Simulation summary

Compound & Space group & System & Method & Remark & Result \\
\hline
GaAlB2N4 & R3m & - & PET-MAD-S 1.6 (machine-learned potential) & - & bulk modulus K 262 GPa \\
LaPdPb & P63mc & - & DFT (PBEsol) & - & enthalpy of formation -0.70 eV/atom \\
ordered Cd$_{0.6}$Mg$_{0.4}$Se$_{0.2}$Te$_{0.8}$ & I$\bar{4}$m2, #119 & 1 GPa & DFT (PBEsol) & doubtful & low-frequency dielectric constant 9.9 \\
Co$_{7}$In & Fm$\bar{3}$m, #225 & - & HSEsol & - & total magnetic moment per atom 1.52 Bohr magnetons per atom \\
ordered Cd$_{0.125}$Hg$_{0.5}$Zn$_{0.375}$Te & P3m1, #156 & - & DFT (PBEsol) & without LO-TO splitting & top zone-centre optical mode 184 1/cm \\
Ti$_{3}$MoRu$_{2}$ & Cmmm, #65 & - & PET-OMat-S (machine-learned potential) & - & VRH shear modulus G 68.39 GPa; polycrystalline Young's modulus (Hill) 183.6 GPa; Poisson's ratio (Voigt–Reuss–Hill average) 0.342; longitudinal sound velocity v$_{l}$ (polycrystalline) 5.912 km/s; speed of sound (shear waves, polycrystal) 2.897 km/s; Debye temperature Θ$_{D}$ from the average sound velocity 392.8 K \\
chromium diarsenide & C2/m, #12 & under uniaxial strain of +1.5% in the [001] direction & hybrid DFT (HSE06) & - & cell volume per atom 14.8 A^3/atom \\
Nb$_{3}$WNi$_{2}$Al$_{6}$ & R3m, #160 & - & PET-OMat-S (machine-learned potential) & - & enthalpy of formation -0.44 eV/atom \\
cesium tetrabromopalladate(II) & I4/mmm, #139 & - & DFT (r2SCAN) & - & enthalpy of formation -1.50 eV/atom \\
SnVTe$_{4}$ & P$\bar{6}$m2, #187 & - & r²SCAN+rVV10 & - & N(E) within ~0.2 eV of E$_{F}$ 0.413 states/eV per atom; near-E$_{F}$ spin polarization 15.29 %; maximum site-projected spin moment 1.362 Bohr magnetons \\
Nb$_{4}$VZn & Amm2, #38 & - & PET-OMAD-S (machine-learned potential) & - & speed of sound (shear waves, polycrystal) 2.072 km/s; Debye temperature Θ$_{D}$ from the average sound velocity 275.9 K \\
ordered In$_{0.5}$Ga$_{0.5}$P & Pmc2$_{1}$, #26 & - & MS1 & doubtful: it includes the strain energy of another functional's geometry & enthalpy of formation -0.31 eV/atom \\